Calculations on the band of the antisymmetric Si-O stretch of O bonded to two Si (one mode per cell) at the reacting site before the step O-SiMe3* + Si2Cl6 → O-Si(SiCl3)Cl2* + SiMe3Cl (earlier: SiMe3(NMe2) binds at O-H and loses NMe2 as HNMe2; SiCl3 = trichlorosilyl) on (101)-oriented alpha-cristobalite SiO2 with 4.9 Q3 Si-OH surface sites per nm² (1.6 nm² cell) with rev-vdW-DF2 (remark: not checked against measurements) yield an IR intensity per cell with the field normal to the surface of 360 km/mol.
With binary-encounter-Bethe (BEB) theory on G0W0 levels//ωB97X-D3(BJ), we obtain for gaseous TiCl3(NEtMe) (name: trichloro(ethylmethylamido)titanium) (remark: not checked against measurements) an electron collisional ionisation rate coefficient in a Maxwellian plasma with kT_e = 2 eV of 4.6e-16 m³/s, an electron collisional ionisation rate coefficient in a Maxwellian plasma with kT_e = 3 eV of 4.4e-15 m³/s, an electron collisional ionisation rate coefficient in a Maxwellian plasma with kT_e = 5 eV of 3.1e-14 m³/s and an electron collisional ionisation rate coefficient in a Maxwellian plasma with kT_e = 10 eV of 1.7e-13 m³/s.
Calculations on an O atom (of a hydroxyl; neighbours Zn at 1.98 Å (which has 4 O), Zn at 2.00 Å (4 O), Zn at 2.13 Å (4 O); H at 0.968 Å; 0.97 Å from the defect) at interstitial H (charge +1; as a hydroxyl; nearest metals Zn at 2.5 Å, Zn at 2.5 Å, Zn at 2.6 Å, Zn at 2.7 Å and Zn at 2.8 Å) in amorphous In-Zn-O with In:Zn = 1:5 (1 eV broadening, energy scale calibrated to ZnO's measured peak) with r²SCAN with a full core hole (remark: such values missed their lab check; a learned potential made the glass; includes a lasting rearrangement of the glass) yield an oxygen K-edge XAS onset (0.25 Mb cross-section threshold) of 533.21 eV, a spectral centroid Ec of the oxygen K-edge absorption in the range 528 to 548 eV of 539.48 eV, an O K-edge XAS peak position (1st of 3 peaks) of 536.5 eV, an O K-edge absorption peak energy (2nd of 3 peaks) of 538.7 eV and an energy position of peak 3 of 3 in the O K-edge absorption spectrum of 542.6 eV.
With RPBE on rescaled rev-vdW-DF2 geometries, we obtain for substitutional S on one Si site 0.4 Å below the Si-terminated ZrSi2(021) surface (axes c < a < b) (remark: the same calculation in rev-vdW-DF2 missed its lab check on pure metals) a reaction energy for substituting S for Si, consuming H2S(g) and releasing H2(g) and Si(s) of -1.14 eV and a segregation energy relative to the equivalent site 5.3 Å below the surface (negative if this site is favored) of -1.66 eV.